Computed values

compound	symmetry	system	expt.	method	remark	formation energy per atom [eV/atom]
RaPtBr3Cl3	Cm	-	-	mBEEF	-	-1.32
Ga₃Zr₅	I4/mcm	-	-	N12	doubtful: it includes the strain energy of another functional's geometry	-0.60
FeMn₃ScLuC₄	C2	-	-	HSE06	-	0.33
Pt₂W	Cmcm	-	-	PBEsol	-	-0.37
Ga6PSb3As2	C2	-	-	PBEsol	-	-0.19
KRbAg2O4	Amm2	-	-	WC	doubtful: it includes the strain energy of another functional's geometry	-0.71
ordered MoS₀.₆Se₁.₄	Cm	freestanding sheet, 1-layer	-	r²SCAN+D3(BJ)	-	-0.76
ErHCl	R3̄m	-	-	MACE-MPA-0 (machine-learned potential)	doubtful: it includes the strain energy of another functional's geometry	-1.44
Ga₄Ca	I4/mmm	-	-	PET-MAD-S 1.6 (machine-learned potential)	-	-0.43
MgCdTeS	Cm	-	-	PBEsol	-	-0.76
ordered PtPd₃As₀.₅P₀.₅	Cm	-	-	vdW-DF	doubtful: it includes the strain energy of another functional's geometry	-0.16
GaTiZr₂C	Cmcm	-	-	r²SCAN+D3(BJ)-ATM	-	-0.76
ZnK₂Rb₂P₂	R3m	-	-	PET-MAD-S 1.6 (machine-learned potential)	-	-0.52
zirconium germanate	P2₁/c	-	-	WC	doubtful: it includes the strain energy of another functional's geometry	-2.54
ordered Ba₀.₅Sr₀.₂₅Ca₀.₂₅TiO₃	I4mm	-	-	SevenNet-0 (machine-learned potential)	-	-3.14
β′-molybdenum(VI) oxide	-	-	MoO3 (MoO3 type, Pnma): formation enthalpy -745.6 kJ/mol (298 K)	r2SCAN	-	-2.07
ordered MoSnSe₂.₅S₁.₅	Pm	-	-	r²SCAN+rVV10	-	-0.36
W₅Ta₂	C2/m	-	-	r²SCAN+SOC	doubtful: it includes the strain energy of another functional's geometry	-0.09
Cd₂ZnBe₃Se₃Te₃	P31m	-	-	PBEsol	-	-0.48
MgZrAl	P-62m	-	-	HSE06	doubtful: it includes the strain energy of another functional's geometry	-0.25
Ga₂Al₆P₆BiSb	Cm	-	-	LDA	doubtful: it includes the strain energy of another functional's geometry	-0.32
MoTa₃N₄	P2/m	-	-	MACE-MPA-0 (machine-learned potential)	-	-0.84
ScAu5	P-62m	-	-	WC	doubtful: it includes the strain energy of another functional's geometry	-0.43
InCuY₄	P2₁/m	-	-	N12	doubtful: it includes the strain energy of another functional's geometry	-0.19